First-principles data

adsorbate-free Ir(111), surface Ir atom (bonded to 9 Ir, and to Al of the adsorbate; level with the adsorbate-free surface's top heavy atom) beside intact adsorbed AlMe2Cl, coverage 0.98 per nm² by r2SCAN+rVV10 (remark: partly dissociated, with a bond stretched by over 18%) -> shortest bond length Ir-Ir 2.65 Å, longest bond length Ir-Ir 2.82 Å, bond length Ir-Al (to the adsorbate) 2.46 Å